Calculations on Mn_Ru (site 2 of 2) in NbRu3 in I4/mmm, no. 139 (sublattice concentration 1/24) with PBEsol yield a substitution energy E_sub of 0.28 eV. Calculations on Pd2AsTe in P2_1/c, no. 14 with HSE12s yield a DOS within ~0.4 eV of EF of 0.380 states/eV per atom. Calculations on Al_i^{×} in SrMg2Au4Al in R-3m, no. 166 (32-atom host supercell) with vdW-DF-C09 yield a DOS within ~0.4 eV of EF of 0.340 states/eV per atom. Calculations on a neutral Sc vacancy (site 4 of 4) in YSc4InN6 in Pm (24-atom cell) with LAK (remark: doubtful: the moment doesn't fit the electron count, so bands are partly filled on this k-mesh) yield a computed largest gap near EF of 1.302 eV and a computed energy separation between the highest filled and lowest empty states of 0.000 eV.